Q: What does r²SCAN give for C11b molybdenum disilicide?
A: The resistivity at 300 K is 15 μΩ cm.
When it is measured, the resistivity is 21.5 μΩ cm (tetragonal).

Q: What does r²SCAN give for Y2RuPd (#123)?
A: The resistivity at 300 K is 11 μΩ cm.

Q: What does r²SCAN give for LaIrAs (I41md)?
A: The resistivity at 300 K is 110 μΩ cm.

Task: estimate the r²SCAN result for BaAu5 (#191).
Answer: resistivity at 300 K 28 μΩ cm

Task: estimate the r²SCAN result for La5AsTe4 (I4/mmm).
Answer: resistivity at 300 K 33 μΩ cm

Task: estimate the PBEsol result for Ni3Pt4Al (I4/mmm).
Answer: resistivity at 300 K 17 μΩ cm

Task: estimate the r²SCAN result for ordered Sc5Ge1.5Si1.5 (#189).
Answer: resistivity at 300 K 92 μΩ cm

Q: What does r²SCAN give for Mg3Ru2 (#213)?
A: The resistivity at 300 K is 63 μΩ cm.